Rb2CdBr4 [I4/mmm] | MACE-MPA-0 (machine-learned potential) | elastic modulus C$_{44}$ 4.38 GPa | isotropic Poisson ratio (VRH) 0.311 | v$_L$ (polycrystal) 2.375 km/s | transverse acoustic velocity v$_T$ in polycrystalline form 1.244 km/s | elastic Debye temperature θ$_D$ 121.9 K
CaCd$_2$Sb$_2$ [P$\bar{3}$m1, No. 164] | PBEsol | elastic modulus C$_{44}$ 14.10 GPa | isotropic Poisson ratio (VRH) 0.310 | v$_L$ (polycrystal) 3.426 km/s | transverse acoustic velocity v$_T$ in polycrystalline form 1.798 km/s | elastic Debye temperature θ$_D$ 197.4 K